Computed values

Compound, Symmetry, Case, Method, Remark, Result
the aqueous cleavage of the Si-H bond of Si(OSiH3)3-H (a cluster model of silicon's native oxide) by HF2⁻, -, "3 further explicit waters, etchant at 1 mol/L, associative path", r²SCAN-D4/SMD//B3LYP-D4, this method missed its lab check; the change with temperature is unreliable, per-bond log10 TST rate (rate in s⁻¹) for 1 M etchant at T = 80 °C -0.5
gas-phase dissociative electron attachment e⁻ + HfCp(OH)2 → HfCp(OH) + OH⁻, -, -, ωB97M-V//ωB97X-D3(BJ), not checked against measurements; spin-contaminated, thermodynamic threshold energy at 0 K 3.74 eV
gaseous GaH2(AsH3)⁻, -, "singlet, anion of: (arsine)dihydridogallium", ωB97X-D3(BJ), -, Ga partial atomic charge (Hirshfeld) -0.41 e; Hirshfeld charge of each terminal hydrogen attached directly to the central gallium -0.25 e; Hirshfeld charge on the arsine ligand -0.10 e
pseudomorphic Nb on Ir(110), -, -, rev-vdW-DF2, the same calculation in r2SCAN+rVV10 missed its lab check on wetting; the program warned about an electronic state, binding energy per atom of the first monolayer relative to free atoms (positive = bound) 8.41 eV
Al, Fm-3m, "W on Al's site at the 1/2⟨110⟩ edge dislocation, Burgers vector 1/2⟨110⟩, line along ⟨112⟩, glide plane (111), one defect per 9.8 Å of line", r²SCAN on PBEsol geometries, "this method missed its lab check; only the best place tried, as it's hardly bound or is repelled", "E_b to the dislocation, positive if attractive -0.07 eV"
conversion of Si(CH3)3(OSiH3) and HCl to SiCl(CH3)3 and SiH3(OH) in an aqueous medium, -, "undissociated molecules at 1 mol/L in pure water, no explicit solvent", ωB97M-V/C-PCM//B3LYP-D4, checked against only a few measurements, reaction Gibbs energy Δ_rG at 25 °C -0.4 kJ/mol
TaOsTe4, "Pmn2_1, no. 31", "r2SCAN structure, axes a < b < c", HSE06 hybrid DFT, "without dispersion, so weakly bound layers or chains may lie too far apart", G/A (ballistic) across (001) 0.0362 ×10¹⁵ S/m²; G/A (ballistic) across (100) 0.205 ×10¹⁵ S/m²; G/A (ballistic) across (010) 0.0691 ×10¹⁵ S/m²; G/A (ballistic) across (110) 0.197 ×10¹⁵ S/m²; G/A (ballistic) across (101) 0.198 ×10¹⁵ S/m²; G/A (ballistic) across (011) 0.0601 ×10¹⁵ S/m²
bare Mo(110), -, "reaction MoOCl4 → MoCl4* + O* at a full inhibitor layer of aniline (bound by aniline → C6H6N* + ½ H2; 2.6 per nm²), 1.54 nm² cell, gas at 10 Pa", transition-state theory on optB88-vdW//r²SCAN+rVV10, "not checked against measurements; each molecule is taken to wait as the bound ion; from a constrained structure, not a true saddle; the adsorbed precursor is ionized, so this holds only at about one per cell; the product can fall back, so it assumes a further step that takes 1 s; with estimated vibrations", "log10 of the net turnover frequency in s⁻¹ at 250 °C, neglecting competing reactions -4.9; log10 of the net turnover frequency in s⁻¹ at 400 °C, neglecting competing reactions -3.9; log10 of the net turnover frequency in s⁻¹ at 550 °C, neglecting competing reactions -3.4"